{"formula": "Ba2Li2S5Th", "sg": "C2/m", "xc": "DFT (PBEsol)", "mean electron effective mass [m_e]": 0.54}
{"formula": "RhSn4", "sg": "Ccce", "xc": "DFT (r2SCAN)", "density of states within about 0.2 eV of the Fermi level [states/eV per atom]": 0.338}
{"formula": "Sc2V2O7", "sg": "C2/m", "case": "S substituting for O (2-fold site), 3.57% S", "xc": "hybrid DFT (HSE06)", "remark": "doubtful: the cell isn't fully relaxed", "computed widest gap near the Fermi level [eV]": 2.161, "computed gap between filled and empty levels [eV]": 2.161, "net spin moment of the cell [μB]": 8, "largest spin moment on one atom [μB]": 1.512}
{"formula": "Cu3MgZn9", "sg": "P-1", "case": "neutral zinc vacancy (14-fold site), 26-atom host supercell, chemical potentials taken from the elemental phases", "xc": "DFT (PBEsol)", "formation energy [eV]": 0.58}
{"formula": "BiO4P(100) surface", "sg": "Cmcm", "case": "10.5 Å thick film", "xc": "hybrid DFT (HSE06)", "ionization energy [eV]": 8.26}
{"formula": "Cd2Mg3Te6Zn", "sg": "P-4m2", "case": "tellurium-site arsenic (site 2 of 3), on 1 of 24 sublattice sites", "xc": "r²SCAN+rVV10", "remark": "doubtful", "computed widest gap near the Fermi level [eV]": 1.724}
{"formula": "Nb4Pt5", "sg": "I4/mmm", "xc": "vdW-DF-cx", "density of states within about 0.4 eV of the Fermi level [states/eV per atom]": 0.944}
{"formula": "Cu2PSe4", "sg": "I-42m", "case": "(101) surface, 14.5 Å film", "xc": "DFT (r2SCAN)", "surface energy [J/m2]": 0.27}